{"compound": "InGaZnO₄ (amorphous, quench rate = 270 K/ps)", "system": "In atom (bonded to 4 O at 2.05 to 2.09 Å), undefected host, quenched structure no. 2", "method": "r2SCAN", "remark": "such values missed their lab check, which had only other elements; a learned potential made the glass", "QCC C_Q for In-115 [MHz]": 271, "quadrupole asymmetry parameter η": 0.49}